Simulation summary

amorphous In-Ga oxide (In:Ga = 1:5), Ga atom (bonded to 4 O; 3.98 Å from the defect) at an O vacancy holding one H (charge -1; as H on metal; the missing O was bonded to 1 In and 2 Ga; nearest metals Ga at 1.8 Å, In at 2.1 Å, Ga at 2.1 Å, Ga at 3.4 Å and Ga at 3.6 Å)
functional: HSE06 on r2SCAN geometries
remark: such values missed their lab check; a learned potential made the glass; metals trap two of the electrons, and in HSE06 such forms are almost never as stable as charge +1; the sign means little, as η is near 1
⁷¹Ga quadrupolar coupling constant C_Q: 18.5 MHz

elementary step CH₂C(OH)CHCO* + * → CH₂C(O)CHCO* + H* on Rh(100)
functional: r2SCAN+rVV10//rev-vdW-DF2
remark: not checked against measurements
reaction energy E_rxn, non-interacting separate adsorbates: -0.74 eV

amorphous indium gallium oxide with an atomic In:Ga ratio of 1:1, Ga atom (bonded to 5 O at 1.85 to 2.28 Å), defect-free, melt-quenched sample 6
functional: LAK on r2SCAN geometries
remark: such values missed their lab check; a learned potential made the glass
⁷¹Ga quadrupolar coupling constant C_Q: 12.4 MHz

amorphous 1:1:2 indium-gallium-zinc oxide, O atom (bonded to 2 In and 1 Zn; to 3 In and 1 Zn without the defect; 3.72 Å from the defect) at an O vacancy holding two H (charge 0; as two H on metals; the missing O was bonded to 2 In and 2 Zn; nearest metals Zn at 1.8 Å, In at 2.2 Å, In at 2.4 Å, Zn at 2.6 Å and Ga at 3.3 Å)
functional: DFT-r2SCAN
remark: not checked against measurements; a learned potential made the glass; with the core hole its sign may differ
initial-state contribution to the O 1s binding energy shift from the average over O atoms in the defect-free film: 0.36 eV
initial-state ΔBE(O 1s) vs. the same atom without the defect: 0.18 eV

clean Cu(100) surface, S atom (bonded to H and C, and to 2 Cu of the surface) of intact adsorbed EtSH, surface coverage 0.99 nm⁻²
functional: PBEsol ΔSCF on r2SCAN+rVV10 geometries
remark: its lab check passed, but had no case like this
S 2p3/2 core-level binding energy (CLBE, Fermi-level reference, aligned to one measured peak): 163.97 eV

polar orthorhombic HfO₂ (space group Pca2_1) with 12.5% of the cations replaced by Sc and 6.25% by Mo, no applied stress, one quasirandom Hf₂₆Sc₄Mo₂O₆₄ supercell, single-domain homogeneous reversal, Pbcm-mediated, O crossing from one side of the cation planes to the other
functional: r2SCAN+rVV10
remark: not checked against measurements
polarisation switching barrier: 172.2 meV per formula unit
ΔE(reversed − initial), same dopant site occupancy: -0.3 meV per formula unit
half of the polarisation reversal 2P_s along the c-axis: 71.6 μC/cm2

surface reaction SiH₂Cl₂* → SiHCl₂* + H* over Si-terminated CoSi₂(111) with a preadsorbed cyclopentadienyl density of 4.0 per nm², slab cell with a surface area of 1.49 nm²
functional: harmonic transition-state theory on r2SCAN+rVV10//rev-vdW-DF2
remark: the same calculation in rev-vdW-DF2 missed its lab check on clean surfaces' barriers; the layer has a lower arrangement that the search missed; the layer rearranges into a higher form than its reference, and a lower one may exist
log10 of the forward rate constant in s⁻¹ at 200 °C: -0.8
log10 of the forward rate constant in s⁻¹ at 300 °C: 1.2
log10 of the forward rate constant in s⁻¹ at 400 °C: 2.7
log10 γ (reaction probability per gas-phase collision with the surface, no blocking by the layer, 300 °C): -10.9

gas-phase dissociative ionization e⁻ + GeCl2(NEtMe) → GeCl2 + NEtMe⁺ (rearranged) + 2 e⁻
functional: CCSD(T)//ωB97X-D3(BJ)
remark: not checked against measurements
0 K thermochemical limit for the reaction: 6.50 eV

antipolar orthorhombic (Pbca) HfO₂ with Ca on 3.12% of cation sites, compensating vacancies on 1.56% and uncompensated vacancies on 3.12% of O sites, 0 GPa, Hf₃₁CaO₆₁ quasirandom supercell, single configuration
functional: DFT (LDA)
remark: not checked against measurements
min(a_pc, b_pc, c_pc): 4.947 Å
intermediate edge length of the pseudocubic cell: 5.001 Å
longest cell edge in the pseudocubic setting: 5.177 Å

tetragonal Al₂Cu (#140), random distribution of Ge on the Al sublattice, concentration 4% on the aluminum sublattice, 2.9 per 100 sites overall, frozen ions, orientationally averaged
functional: LDA + Kubo-Greenwood on PBEsol geometries
electrical resistivity in the T → 0 limit: 4.5 uOhm cm
concentration-normalised residual resistivity of the defects: 1.6 μΩ cm per % of sites

oxygen vacancy near the interface between Al₂O₃ and As-terminated In₀.₅Ga₀.₅As(001), 1.3 Å into the amorphous Al2O3 from interface 2, the lower As-terminated (001) face of In0.5Ga0.5As against Al2O3, at a site bonded to 3 Al
functional: DFT-r2SCAN
remark: one site in one model; one charge is only metastable; includes a wider rearrangement of the stack; not converged with the cell's size; the same calculation in HSE06 missed its lab check
trap energy E_T − E_V for the +1/0 transition, with respect to the In₀.₅Ga₀.₅As valence band: -0.60 eV

antipolar o-ZrO₂ (Pbca) doped with 6.25 cat.% Al and with Cl on 3.12% of the anion sites, 0 GPa, Zr₃₀Al₂O₆₂Cl₂ quasirandom supercell, single configuration
functional: r2SCAN+rVV10
volume per cation: 33.85 Å^3

OH/H-terminated AlN(101̄0) (one OH per surface Al, one H per surface N), etch step *Al + *NH + HCl(g) + H2O(g) → *Al-Cl + *NH-H + H2O(g) (HCl splitting its H-Cl bond over Al and NH, with H2O as the proton's relay), A_cell = 0.93 nm²
functional: RPBE//r2SCAN+rVV10
remark: not checked against measurements; a better way to the gas may need less; the surface is metastable, as it has a lower form
desorption energy of the gas-phase product: 0.04 eV

H-decorated V_O near the interface between amorphous HfO₂ and monolayer MoS₂, 1.1 Å from interface 1 on the amorphous HfO₂ side
functional: HISS
remark: one site in one model; the defect moves or rebonds away from this site; a lower structure may be missing; the passivant doesn't stay bonded at the defect; includes a wider rearrangement of the stack; not checked against measurements
E_pass with H₂ molecules, E_F at midgap of monolayer MoS₂, negative means exothermic: -1.38 eV

InAlP2 (P-4m2) with C on 6.25% of the P sites (1.4×10²¹ cm⁻³), ordered alloy, periodic array of neutral dopants, at the undoped r2SCAN lattice, no spin-orbit coupling
functional: DFT-r2SCAN
remark: the same calculation in HSE06 missed its lab check
calculated ΔE_g on doping (host-like band edges): -0.012 eV

a free-standing (011) film of 8 cation layers cut from polar orthorhombic (Pca21) Hf0.5Zr0.5O2, polar axis c, Hf and Zr in alternate planes, bare
functional: r2SCAN+rVV10
remark: not checked against measurements
polymorph energy of the bulk from which the slab was cut, measured from the monoclinic (P21/c) bulk: 38.7 meV per cation